Calculations on the tin-vacancy pair (SnZn–VZn) in wurtzite ZnO with r²SCAN yield a lowest energy found relative to the nearest pair (charge 0, 4.56 Å apart) of 0.77 eV.
With r2SCAN+rVV10, we obtain for the (100) surface of NpCl4 [I41/amd] (ending in Cl over NpCl2, from the bulk band edges) an electron affinity of 6.6 eV.
Calculations on a (11-20)-oriented SnZnLa₂O₆ surface [R-3] (terminated by 2 O, with O beneath, from the bulk band edges) with r²SCAN yield an ionization energy of 6.1 eV.
Calculations on a (001)-oriented ZnBa₂Si₂O₇ surface [C2/c] (O-terminated, with Ba and SiO beneath) with r²SCAN yield a surface energy of 1.1 J/m2.
Calculations on a random alloy of Gd0.5Ho0.5TaO4 [P2/c] with HSE06 (remark: 4f levels left out) yield a computed band gap of 5.7 eV.
With r2SCAN with HSE06 band edges, we obtain for Ga vacancy in GaAlN2 [P3m1] a zero phonon line (electron capture at charge 0) of 2.43 eV, a relaxation energy (electron capture at charge 0) of 0.52 eV, a mean phonon energy (electron capture at charge 0) of 60 meV, a lower bound on the Huang Rhys factor (electron capture at charge 0) of 8.7, a classical barrier to nonradiative capture (electron capture at charge 0) of 1.73 eV and an emission peak if radiative (electron capture at charge 0) of 1.90 eV.
With r²SCAN, we obtain for a (001)-oriented NaGe₆As₆ surface [C2/m] (terminated by half a plane of Na, with As beneath) a tensile surface stress averaged over directions of 0.0 N/m.
With r2SCAN+rVV10, we obtain for TaTiTe₄ [C2/m] a computed layer band gap of 0.00 eV.
Calculations on phosphorus replacing selenium (PSe) in ZrSe₃ [P2₁/m] (Wyckoff position 2e (0.04, 0.25, 0.83), at the chemical potential limit most favorable to the defect) with r2SCAN+rVV10 with HSE06 band edges yield a formation energy with Fermi level in mid gap of 1.17 eV.
With HSE06, we obtain for a (100)-oriented Ag₂GeS₃ surface [Cmc2₁] (AgS-terminated, with GeS beneath, from the bulk band edges) an ionization energy of 6.2 eV.
With r²SCAN, we obtain for a (021)-oriented Ga₇InN₈ surface [Cm] (Ga₄N₃-terminated, with N beneath, from the bulk band edges) an electron affinity of 4.1 eV.
Calculations on Nb₂SiS₁₀ [P2₁2₁2] with r2SCAN+rVV10 yield an exfoliation energy of 15.1 meV/Å², an exfoliation energy of 53 meV/atom, a layer ionisation energy of 6.14 eV and a layer electron affinity of 5.57 eV.
Calculations on selenium replacing phosphorus (SeP) in RuSi₄P₄ [P1] (site at 0.34 0.23 0.76, multiplicity 1, Wyckoff letter a) with DD-RSH-CAM yield a transition level above valence band (+1/-1) of 1.81 eV and a transition level below conduction band (+1/-1) of 0.28 eV.
With r2SCAN+rVV10, we obtain for a (001)-oriented C₁₂H₁₂BN₈Tl surface [P-1] (terminated by H (out of NH), with half a plane of C₂H₂, C, H, N (out of NH) and Tl beneath, from the bulk band edges) an ionization energy of 5.5 eV.
With r2SCAN+rVV10 with HSE06 band edges, we obtain for Sn on Bi's site in Bi4Se3S3 [Pmc21] (site 2a at 0 0.09 0) (remark: further charges may be stable) a transition level above valence band (+1/-1) of 0.68 eV and a transition level below conduction band (+1/-1) of 1.00 eV.
With r²SCAN, we obtain for the (001) surface of V4MoFe [P4/mmm] (ending in V over V and Fe and, on the other side, ending in Mo over V) a mean surface energy of 3.14 J/m² and a mean tensile surface stress averaged over directions of 3.0 N/m.
Calculations on strontium replacing silicon (SrSi) in alpha-Si₃N₄ (growth environment most conducive to this defect, lattice site 6c (0.08, 0.51, 0)) with r2SCAN with HSE06 band edges yield a formation energy with Fermi level at valence band top (charge +3) of 4.05 eV, a formation energy with Fermi level at valence band top (charge -1) of 7.81 eV and a formation energy with Fermi level at valence band top (charge -2) of 10.99 eV.
Calculations on the boron-vacancy pair (BC–VC) in zinc-blende SiC with r²SCAN yield a binding energy (positive if they attract) (B_C(-1) + v_C(+2) → B_C–v_C(+1)) of 1.13 eV, a binding energy (positive if they attract) (B_C(-1) + v_C(+1) → B_C–v_C(0)) of 0.85 eV and a binding energy (positive if they attract) (B_C(-1) + v_C(0) → B_C–v_C(-1)) of 0.61 eV.
Calculations on interstitial zinc (Znᵢ) in Zn₃CdSe₄ [Amm2] (at the chemical potential limit most favorable to the defect) with r2SCAN+rVV10 with HSE06 band edges (remark: further charges may be stable) yield a formation energy with Fermi level in mid gap of 1.38 eV.
With r²SCAN, we obtain for a (10-10)-oriented NiMnAs surface [P-62m] (Mn-terminated, with As beneath) a tensile surface stress averaged over directions of 1.9 N/m.
Calculations on a (100)-oriented SrLiBO₃ surface [P2₁/c] (O-terminated, with Li beneath, from the bulk band edges) with r²SCAN yield an electron affinity of 0.7 eV.
With r2SCAN+rVV10, we obtain for a (10-11)-oriented Ca₂BaSe₃ surface [P-3m1] (terminated by half a plane of Ba, with Se beneath, from the bulk band edges) an ionization energy of 4.2 eV.
With r2SCAN with HSE06 band edges, we obtain for an indium antisite on the magnesium site (InMg) in InMg₂CuS₄ [I-42m] (at the chemical potential limit most favorable to the defect) (remark: further charges may be stable) a formation energy with Fermi level at valence band top (charge +1) of -1.31 eV and a formation energy with Fermi level at valence band top (charge -1) of 3.55 eV.
Calculations on Clᵢ diffusion in anatase TiO₂ (1+ charge state) with RPA+ on r2SCAN's orbitals (remark: this method missed its lab check) yield a migration barrier (within the (0 0 1) plane) of 1.13 eV.